rev-vdW-DF2 gives Al(CH₃)₂Cl* on Al₃Ti(110) (Al-terminated) with 15.0 F per nm² pre-adsorbed (1.4 nm² surface supercell) (remark: the surface itself rearranges; the layer rearranges into a higher form than its reference, and a lower one may exist; the layer has a lower arrangement that the search missed; may include a further rebuilding of the surface) a shortest adsorbate-to-substrate Cl–Al bond distance of 2.27 angstrom, a length of the longest Al-C bond within the adsorbed species of 1.95 angstrom and an intra-adsorbate Al–Cl bond length of 2.39 angstrom.

r2SCAN+rVV10 predicts that SiHCl3 adsorbed on amorphous Al2O3 with 7.2 F per nm² (coverage 0.90 per nm², intact) (remark: one small patch, and a learned potential made the glass; the surface is metastable, as it has a lower form; at best metastable, as a reacted form is lower in r2SCAN+rVV10) has a shortest Cl(adsorbate)-Al(surface) bond length of 2.59 angstrom, a largest Δd(Si-Cl) on adsorption of 0.075 angstrom and a largest Δd(Si-H) on adsorption of -0.008 angstrom.